Simulation summary

[r2SCAN meta-GGA] orthorhombic LaLu₂TaO₇ [Cmcm, #63], +1.5% equibiaxial strain in (001): median energy of optical transitions = 9.030 eV, strain energy E_s = 5.335 meV atom⁻¹, average in-plane stress (tensile positive) = 4.697 GPa
[r2SCAN meta-GGA] chalcopyrite silver aluminium selenide: median energy of optical transitions = 5.851 eV
[DFT (PBEsol)] monoclinic Ba₂BiSbO₆ [Cm, #8]: median energy of optical transitions = 4.842 eV
[r2SCAN meta-GGA] monoclinic LaIn₂BiSe₄ [P2/m, #10], -1.2% equibiaxial strain in (010): median energy of optical transitions = 2.923 eV, strain energy E_s = 2.021 meV atom⁻¹, average in-plane stress (tensile positive) = -0.872 GPa
[B3LYP] monoclinic MgLi₂SiS₄ [C2, #5]: median energy of optical transitions = 8.757 eV
[BEEF-vdW] rhombohedral SrB₂PtO₆ [R-3, #148]: median energy of optical transitions = 5.253 eV
[TPSS] wolframite-type magnesium molybdate [P2/c, #13]: median energy of optical transitions = 5.436 eV
[r2SCAN+rVV10] SnGeIn2O5 [P3m1]: median energy of optical transitions = 3.531 eV
[r2SCAN meta-GGA] monoclinic Mg₂Zn₂S₂TeSe [Pm, #6], with the lattice vectors of Mg₂Cd₂S₂TeSe: median energy of optical transitions = 5.824 eV
[r2SCAN meta-GGA] InAl3As3P [Amm2], +3% shear strain between [100] and [001]: median energy of optical transitions = 4.716 eV, strain energy E_s = 3.502 meV atom⁻¹, σ_shear = 1.589 GPa
[rMS-RPBEl] Ba2Bi2O7 [C2/m]: median energy of optical transitions = 5.831 eV
[mTASK] monoclinic ScBiSb₂S₃Te₃ [Pm, #6]: median energy of optical transitions = 3.335 eV
[mBEEF] K2PbSnGeSe4 [Cm]: median energy of optical transitions = 3.988 eV
[r2SCAN meta-GGA] monoclinic In₃PAsSb [Pm, #6], uniaxial strain ε = -3.6% along [100]: median energy of optical transitions = 3.583 eV, strain energy E_s = 8.501 meV atom⁻¹, uniaxial normal stress (compression negative) = -2.495 GPa
[WC] rhombohedral CsICl₆ [R-3, #148], -4.5% equibiaxial strain in (0001): median energy of optical transitions = 4.745 eV
[r2SCAN meta-GGA] monoclinic Na₄Y₂ScInS₈ [C2/m, #12], +3% equibiaxial strain in (100): median energy of optical transitions = 6.088 eV, strain energy E_s = 11.95 meV atom⁻¹, average in-plane stress (tensile positive) = 2.812 GPa
[BEEF-vdW] hexagonal bismuth trifluoride [P6₃/mmc, #194], at 10 GPa: median energy of optical transitions = 8.168 eV
[G0W0+BSE] tetragonal Ba₂AgLiTe₂F₂ [P-4m2, #115]: median energy of optical transitions = 6.090 eV
[r2SCAN meta-GGA] tetragonal scheelite BVO: median energy of optical transitions = 5.907 eV
[HSE06+BSE] SbInO3 [Pnma]: median energy of optical transitions = 6.064 eV
[revTPSS] orthorhombic LiAg₂Cl₃ [Fmmm, #69]: median energy of optical transitions = 7.973 eV
[DFT (PBEsol)] tetragonal TaVP₂O₁₀ [P4mm, #99], at 4 GPa: median energy of optical transitions = 5.916 eV
[mBJ] trigonal Rb₂NaCoH₆ [P-3m1, #164]: median energy of optical transitions = 9.866 eV
[DFT (PBEsol)] rhombohedral Sr₂CaAsPO₈ [R3m, #160]: median energy of optical transitions = 10.39 eV
[r2SCAN+D3(BJ)] trigonal H₈TiN₂F₆ [P-3m1, #164], at 3 GPa: median energy of optical transitions = 12.52 eV
[DFT (PBEsol)] double perovskite Sr2AlTaO6 [Fm-3m], +1% biaxial strain in the (110) plane: median energy of optical transitions = 8.577 eV, strain energy E_s = 2.517 meV atom⁻¹, average in-plane stress (tensile positive) = 3.649 GPa
[r2SCAN+D3(BJ)] monoclinic HfPt₂Se₆ [C2/m, #12], with the lattice vectors of TiPt₂Se₆: median energy of optical transitions = 2.747 eV
[SOGGA11] orthorhombic Zr₂N₂Te [Immm, #71], +1% equibiaxial strain in (001): median energy of optical transitions = 3.966 eV, strain energy E_s = 2.396 meV atom⁻¹, average in-plane stress (tensile positive) = 2.158 GPa
[DFT (PBEsol)] rhombohedral ZnInAsSe [R3m, #160], +1.5% equibiaxial strain in (0001): median energy of optical transitions = 3.272 eV, strain energy E_s = 3.858 meV atom⁻¹, average in-plane stress (tensile positive) = 1.653 GPa
[r2SCAN meta-GGA] monoclinic Ca₄Al₂Ge₂AsP [Pm, #6]: median energy of optical transitions = 3.282 eV
[DFT (PBEsol)] tetragonal HfV₂WO₁₀ [P4, #75], at 10 GPa: median energy of optical transitions = 5.270 eV
[DFT (PBEsol)] BaBi2Ta2O9 [I4/mmm]: median energy of optical transitions = 6.143 eV